La3Au3Sb4 [I-43d], negative charge carriers (e⁻) | HSE06 with spin–orbit coupling | largest ratio of power factor to scattering time at room temperature with a thermopower of at least 100 μV/K in magnitude: 4.4 ×10¹⁰ W/(m K² s)
Ag2CdSnTe4 [I-42m], holes in the valence band | HSE06 with spin–orbit coupling | largest ratio of power factor to scattering time at room temperature with a thermopower of at least 100 μV/K in magnitude: 4.9 ×10¹⁰ W/(m K² s) | largest ratio of power factor to scattering time at 900 K with a thermopower of at least 100 μV/K in magnitude: 30 ×10¹⁰ W/(m K² s)
Li2Ga2GeS6 [Fdd2], holes in the valence band | r2SCAN with spin–orbit coupling | highest power factor normalised by the relaxation time at room temperature: 5.9 ×10¹⁰ W/(m K² s) | highest power factor normalised by the relaxation time at 600 K: 12 ×10¹⁰ W/(m K² s) | highest power factor normalised by the relaxation time at 900 K: 16 ×10¹⁰ W/(m K² s)
CuInTe2 [I-42d], electrons | r2SCAN with spin–orbit coupling (remark: The undoped crystal's own electrons and holes change the coefficient by 10 μV/K or more up to 10¹⁸ per cm³ at 600 K and up to 10¹⁹ at 900 K, and the second set's often at heavier doping and lower temperature too. Those values hang on the gap, and on giving electrons and holes the same relaxation time. r2SCAN usually makes a gap too narrow. HSE06 gives these bands a gap of 0.80 eV) | largest ratio of power factor to scattering time at room temperature with a thermopower of at least 100 μV/K in magnitude: 0.77 ×10¹⁰ W/(m K² s)